| Compound | System | Method | Remark | Result |
|---|---|---|---|---|
| an O vacancy with 2 La in place of 2 Hf beside it near the interface of amorphous HfO2 on amorphous In2O3 | 2.0 Å into the amorphous HfO2 from interface 1 | r2SCAN meta-GGA | one site in one model; shallow levels aren't counted | stable charge state across the a-In2O3 band gap 0.00 e |
| gas-phase dissociation InMe2(iBu) → InMe(iBu) + CH3 | - | B2GP-PLYP-D3(BJ)//ωB97X-D3(BJ) | not checked against measurements | BDE at 0 K 2.64 eV |
| the aqueous cleavage of the Si-O bond of Si(OH)3-OSn(OH)3 (a cluster model of a silicate of Sn) by water | 3 further explicit waters, in pure water, associative path | ωB97M-V/C-PCM//B3LYP-D4 | this method missed its lab check; the metal has fewer neighbors than in many solids, so may react far more easily than its film; the metal may hold too few waters; forms with a further bridge, which can be much lower, were left out | Gibbs free energy barrier at 25 °C (largest rise from the reactants or any preceding minimum) 67.2 kJ mol⁻¹; log10(k_Eyring/s⁻¹) per bond at 25 °C in pure water 1.0 |
| W (110), bare | reaction MoCl5 → MoCl4* + Cl* at a full inhibitor layer of methanesulfonic acid (bound by MeSO3H → CH3SO3* + ½ H2; 6.1 per nm²), less one molecule per cell,, 1.48 nm² surface unit cell, gas-phase pressure of 10 Pa | transition-state theory on rev-vdW-DF2//r2SCAN+rVV10 | not checked against measurements; from a constrained structure, not a true saddle; the inhibitors move aside, over an unknown barrier; the product can fall back, so it assumes a further step that takes 1 s; with estimated vibrations | log10(r_net / s⁻¹) per site at 250 °C, competing reactions neglected -10.5; log10(r_net / s⁻¹) per site at 400 °C, competing reactions neglected -6.4; log10(r_net / s⁻¹) per site at 550 °C, competing reactions neglected -5.7 |